Calculated properties

G0W0@ωB97X-D3(BJ)//ωB97X-D3(BJ) gives gaseous SnMe2(SiH3) (name: dimethyl(silyl)tin) (remark: not checked against measurements) a binding energy of occupied level 7, counted from the highest, with levels of like energy grouped of 13.9 eV, a binding energy of occupied level 8, counted from the highest, with levels of like energy grouped of 14.2 eV, a binding energy of occupied level 9, counted from the highest, with levels of like energy grouped of 14.3 eV, a binding energy of occupied level 10, counted from the highest, with levels of like energy grouped of 14.9 eV, a binding energy of occupied level 11, counted from the highest, with levels of like energy grouped of 17.8 eV and a binding energy of occupied level 12, counted from the highest, with levels of like energy grouped of 22.0 eV.
G0W0@ωB97X-D3(BJ)//ωB97X-D3(BJ) gives gaseous BBr3(OMe2) (name: tribromo(dimethyl ether)boron) a binding energy of occupied level 7, counted from the highest, with levels of like energy grouped of 13.7 eV, a binding energy of occupied level 8, counted from the highest, with levels of like energy grouped of 14.7 eV, a binding energy of occupied level 9, counted from the highest, with levels of like energy grouped of 15.2 eV, a binding energy of occupied level 10, counted from the highest, with levels of like energy grouped of 16.0 eV, a binding energy of occupied level 11, counted from the highest, with levels of like energy grouped of 18.1 eV and a binding energy of occupied level 12, counted from the highest, with levels of like energy grouped of 18.2 eV.
G0W0@ωB97X-D3(BJ)//ωB97X-D3(BJ) gives gaseous Co(acac)(C2H4) (name: (acetylacetonato)(ethylene)cobalt) (remark: not checked against measurements) a binding energy of occupied level 7, counted from the highest, with levels of like energy grouped of 9.2 eV, a binding energy of occupied level 8, counted from the highest, with levels of like energy grouped of 9.4 eV, a binding energy of occupied level 9, counted from the highest, with levels of like energy grouped of 9.8 eV, a binding energy of occupied level 10, counted from the highest, with levels of like energy grouped of 10.0 eV, a binding energy of occupied level 11, counted from the highest, with levels of like energy grouped of 10.2 eV and a binding energy of occupied level 12, counted from the highest, with levels of like energy grouped of 10.3 eV.
G0W0@ωB97X-D3(BJ)//ωB97X-D3(BJ) gives gaseous Ru(allyl)Br (name: (allyl)bromoruthenium) (remark: not checked against measurements) a binding energy of occupied level 7, counted from the highest, with levels of like energy grouped of 10.1 eV, a binding energy of occupied level 8, counted from the highest, with levels of like energy grouped of 10.4 eV, a binding energy of occupied level 9, counted from the highest, with levels of like energy grouped of 10.6 eV, a binding energy of occupied level 10, counted from the highest, with levels of like energy grouped of 10.9 eV, a binding energy of occupied level 11, counted from the highest, with levels of like energy grouped of 10.9 eV and a binding energy of occupied level 12, counted from the highest, with levels of like energy grouped of 11.4 eV.
G0W0@ωB97X-D3(BJ)//ωB97X-D3(BJ) predicts that gaseous AlMe(NH2) (name: amido(methyl)aluminium) (remark: not checked against measurements) has a binding energy of occupied level 7, counted from the highest, with levels of like energy grouped of 14.8 eV, a binding energy of occupied level 8, counted from the highest, with levels of like energy grouped of 16.3 eV, a binding energy of occupied level 9, counted from the highest, with levels of like energy grouped of 22.0 eV and a binding energy of occupied level 10, counted from the highest, with levels of like energy grouped of 26.0 eV.
G0W0@ωB97X-D3(BJ)//ωB97X-D3(BJ) gives gaseous Hf(OMe)4 (name: tetramethoxohafnium) (remark: not checked against measurements) a binding energy of occupied level 7, counted from the highest, with levels of like energy grouped of 21.7 eV and a binding energy of occupied level 8, counted from the highest, with levels of like energy grouped of 29.9 eV.
G0W0@ωB97X-D3(BJ)//ωB97X-D3(BJ) gives gaseous GeEt (name: ethylgermanium) (remark: not checked against measurements) a binding energy of occupied level 7, counted from the highest, with levels of like energy grouped of 14.2 eV, a binding energy of occupied level 8, counted from the highest, with levels of like energy grouped of 15.3 eV, a binding energy of occupied level 9, counted from the highest, with levels of like energy grouped of 15.4 eV, a binding energy of occupied level 10, counted from the highest, with levels of like energy grouped of 15.9 eV, a binding energy of occupied level 11, counted from the highest, with levels of like energy grouped of 20.4 eV and a binding energy of occupied level 12, counted from the highest, with levels of like energy grouped of 24.1 eV.
G0W0@ωB97X-D3(BJ)//ωB97X-D3(BJ) predicts that gaseous TaOBr2 (name: dibromooxotantalum) (remark: not checked against measurements) has a binding energy of occupied level 7, counted from the highest, with levels of like energy grouped of 12.9 eV, a binding energy of occupied level 8, counted from the highest, with levels of like energy grouped of 13.2 eV, a binding energy of occupied level 9, counted from the highest, with levels of like energy grouped of 13.5 eV, a binding energy of occupied level 10, counted from the highest, with levels of like energy grouped of 13.6 eV, a binding energy of occupied level 11, counted from the highest, with levels of like energy grouped of 24.2 eV and a binding energy of occupied level 12, counted from the highest, with levels of like energy grouped of 28.0 eV.
G0W0@ωB97X-D3(BJ)//ωB97X-D3(BJ) gives gaseous AlH(nBu) (name: butylhydridoaluminium) (remark: not checked against measurements) a binding energy of occupied level 7, counted from the highest, with levels of like energy grouped of 12.3 eV, a binding energy of occupied level 8, counted from the highest, with levels of like energy grouped of 13.1 eV, a binding energy of occupied level 9, counted from the highest, with levels of like energy grouped of 13.3 eV, a binding energy of occupied level 10, counted from the highest, with levels of like energy grouped of 14.0 eV, a binding energy of occupied level 11, counted from the highest, with levels of like energy grouped of 14.7 eV and a binding energy of occupied level 12, counted from the highest, with levels of like energy grouped of 15.9 eV.
G0W0@ωB97X-D3(BJ)//ωB97X-D3(BJ) predicts that gaseous RuI(CO)3 (name: tricarbonyliodoruthenium) (remark: not checked against measurements) has a binding energy of occupied level 7, counted from the highest, with levels of like energy grouped of 10.3 eV, a binding energy of occupied level 8, counted from the highest, with levels of like energy grouped of 10.6 eV, a binding energy of occupied level 9, counted from the highest, with levels of like energy grouped of 11.0 eV, a binding energy of occupied level 10, counted from the highest, with levels of like energy grouped of 15.1 eV, a binding energy of occupied level 11, counted from the highest, with levels of like energy grouped of 16.3 eV and a binding energy of occupied level 12, counted from the highest, with levels of like energy grouped of 17.0 eV.
G0W0@ωB97X-D3(BJ)//ωB97X-D3(BJ) predicts that gaseous GeH2(PMe3) (name: dihydrido(trimethylphosphine)germanium) has a binding energy of occupied level 7, counted from the highest, with levels of like energy grouped of 15.3 eV, a binding energy of occupied level 8, counted from the highest, with levels of like energy grouped of 15.6 eV, a binding energy of occupied level 9, counted from the highest, with levels of like energy grouped of 16.3 eV and a binding energy of occupied level 10, counted from the highest, with levels of like energy grouped of 18.7 eV.
G0W0@ωB97X-D3(BJ)//ωB97X-D3(BJ) gives gaseous YCp2Br (name: bromobis(cyclopentadienyl)yttrium) (remark: not checked against measurements) a binding energy of occupied level 7, counted from the highest, with levels of like energy grouped of 13.0 eV, a binding energy of occupied level 8, counted from the highest, with levels of like energy grouped of 13.3 eV, a binding energy of occupied level 9, counted from the highest, with levels of like energy grouped of 13.6 eV, a binding energy of occupied level 10, counted from the highest, with levels of like energy grouped of 13.9 eV, a binding energy of occupied level 11, counted from the highest, with levels of like energy grouped of 17.7 eV and a binding energy of occupied level 12, counted from the highest, with levels of like energy grouped of 18.2 eV.
G0W0@ωB97X-D3(BJ)//ωB97X-D3(BJ) predicts that gaseous BBr2I (name: dibromoiodoborane) has a binding energy of occupied level 7, counted from the highest, with levels of like energy grouped of 16.6 eV.
G0W0@ωB97X-D3(BJ)//ωB97X-D3(BJ) predicts that gaseous IO2 (name: iodine dioxide) (remark: not checked against measurements) has a binding energy of occupied level 7, counted from the highest, with levels of like energy grouped of 14.9 eV, a binding energy of occupied level 8, counted from the highest, with levels of like energy grouped of 14.9 eV, a binding energy of occupied level 9, counted from the highest, with levels of like energy grouped of 15.1 eV, a binding energy of occupied level 10, counted from the highest, with levels of like energy grouped of 21.2 eV, a binding energy of occupied level 11, counted from the highest, with levels of like energy grouped of 22.0 eV and a binding energy of occupied level 12, counted from the highest, with levels of like energy grouped of 29.0 eV.
G0W0@ωB97X-D3(BJ)//ωB97X-D3(BJ) predicts that gaseous Ni(dmamp) (name: (1-dimethylamino-2-methyl-2-propoxo)nickel) (remark: not checked against measurements) has a binding energy of occupied level 7, counted from the highest, with levels of like energy grouped of 7.9 eV, a binding energy of occupied level 8, counted from the highest, with levels of like energy grouped of 8.1 eV, a binding energy of occupied level 9, counted from the highest, with levels of like energy grouped of 8.4 eV, a binding energy of occupied level 10, counted from the highest, with levels of like energy grouped of 8.7 eV, a binding energy of occupied level 11, counted from the highest, with levels of like energy grouped of 8.8 eV and a binding energy of occupied level 12, counted from the highest, with levels of like energy grouped of 9.0 eV.
G0W0@ωB97X-D3(BJ)//ωB97X-D3(BJ) gives gaseous Ge(OH)(dmap) (name: (1-dimethylamino-2-propoxo)(hydroxo)germanium) a binding energy of occupied level 7, counted from the highest, with levels of like energy grouped of 12.9 eV, a binding energy of occupied level 8, counted from the highest, with levels of like energy grouped of 13.8 eV, a binding energy of occupied level 9, counted from the highest, with levels of like energy grouped of 14.3 eV, a binding energy of occupied level 10, counted from the highest, with levels of like energy grouped of 14.7 eV, a binding energy of occupied level 11, counted from the highest, with levels of like energy grouped of 14.8 eV and a binding energy of occupied level 12, counted from the highest, with levels of like energy grouped of 15.8 eV.
G0W0@ωB97X-D3(BJ)//ωB97X-D3(BJ) predicts that gaseous Hf(tBu)Cl3 (name: (tert-butyl)trichlorohafnium) (remark: not checked against measurements) has a binding energy of occupied level 7, counted from the highest, with levels of like energy grouped of 13.7 eV, a binding energy of occupied level 8, counted from the highest, with levels of like energy grouped of 14.1 eV, a binding energy of occupied level 9, counted from the highest, with levels of like energy grouped of 15.4 eV, a binding energy of occupied level 10, counted from the highest, with levels of like energy grouped of 15.8 eV, a binding energy of occupied level 11, counted from the highest, with levels of like energy grouped of 18.2 eV and a binding energy of occupied level 12, counted from the highest, with levels of like energy grouped of 22.6 eV.
G0W0@ωB97X-D3(BJ)//ωB97X-D3(BJ) predicts that gaseous InCl2 (name: indium dichloride) (remark: not checked against measurements) has a binding energy of occupied level 7, counted from the highest, with levels of like energy grouped of 14.8 eV, a binding energy of occupied level 8, counted from the highest, with levels of like energy grouped of 24.1 eV, a binding energy of occupied level 9, counted from the highest, with levels of like energy grouped of 24.4 eV, a binding energy of occupied level 10, counted from the highest, with levels of like energy grouped of 26.0 eV, a binding energy of occupied level 11, counted from the highest, with levels of like energy grouped of 26.0 eV and a binding energy of occupied level 12, counted from the highest, with levels of like energy grouped of 26.1 eV.
G0W0@ωB97X-D3(BJ)//ωB97X-D3(BJ) predicts that gaseous IrCp(N2) (name: (cyclopentadienyl)(dinitrogen)iridium) (remark: not checked against measurements) has a binding energy of occupied level 7, counted from the highest, with levels of like energy grouped of 10.6 eV, a binding energy of occupied level 8, counted from the highest, with levels of like energy grouped of 10.8 eV, a binding energy of occupied level 9, counted from the highest, with levels of like energy grouped of 13.5 eV, a binding energy of occupied level 10, counted from the highest, with levels of like energy grouped of 13.5 eV, a binding energy of occupied level 11, counted from the highest, with levels of like energy grouped of 13.9 eV and a binding energy of occupied level 12, counted from the highest, with levels of like energy grouped of 14.3 eV.
G0W0@ωB97X-D3(BJ)//ωB97X-D3(BJ) predicts that gaseous CrO2 (name: chromium dioxide) (remark: not checked against measurements) has a binding energy of occupied level 7, counted from the highest, with levels of like energy grouped of 13.3 eV, a binding energy of occupied level 8, counted from the highest, with levels of like energy grouped of 13.6 eV, a binding energy of occupied level 9, counted from the highest, with levels of like energy grouped of 13.7 eV, a binding energy of occupied level 10, counted from the highest, with levels of like energy grouped of 14.0 eV, a binding energy of occupied level 11, counted from the highest, with levels of like energy grouped of 27.4 eV and a binding energy of occupied level 12, counted from the highest, with levels of like energy grouped of 28.4 eV.
G0W0@ωB97X-D3(BJ)//ωB97X-D3(BJ) gives gaseous Si2F6 (name: hexafluorodisilane) (remark: not checked against measurements) a binding energy of occupied level 7, counted from the highest, with levels of like energy grouped of 20.7 eV, a binding energy of occupied level 8, counted from the highest, with levels of like energy grouped of 21.3 eV, a binding energy of occupied level 9, counted from the highest, with levels of like energy grouped of 38.5 eV and a binding energy of occupied level 10, counted from the highest, with levels of like energy grouped of 39.2 eV.
G0W0@ωB97X-D3(BJ)//ωB97X-D3(BJ) gives gaseous IrO2F2 (name: difluorodioxoiridium) (remark: not checked against measurements) a binding energy of occupied level 7, counted from the highest, with levels of like energy grouped of 15.1 eV, a binding energy of occupied level 8, counted from the highest, with levels of like energy grouped of 15.4 eV, a binding energy of occupied level 9, counted from the highest, with levels of like energy grouped of 16.4 eV, a binding energy of occupied level 10, counted from the highest, with levels of like energy grouped of 16.8 eV, a binding energy of occupied level 11, counted from the highest, with levels of like energy grouped of 17.3 eV and a binding energy of occupied level 12, counted from the highest, with levels of like energy grouped of 17.8 eV.
G0W0@ωB97X-D3(BJ)//ωB97X-D3(BJ) gives gaseous SOF2 (name: thionyl fluoride) a binding energy of occupied level 7, counted from the highest, with levels of like energy grouped of 19.2 eV.
G0W0@ωB97X-D3(BJ)//ωB97X-D3(BJ) predicts that gaseous MoCpF (name: (cyclopentadienyl)fluoromolybdenum) (remark: not checked against measurements) has a binding energy of occupied level 7, counted from the highest, with levels of like energy grouped of 13.5 eV, a binding energy of occupied level 8, counted from the highest, with levels of like energy grouped of 13.6 eV, a binding energy of occupied level 9, counted from the highest, with levels of like energy grouped of 13.6 eV, a binding energy of occupied level 10, counted from the highest, with levels of like energy grouped of 13.8 eV, a binding energy of occupied level 11, counted from the highest, with levels of like energy grouped of 14.5 eV and a binding energy of occupied level 12, counted from the highest, with levels of like energy grouped of 14.5 eV.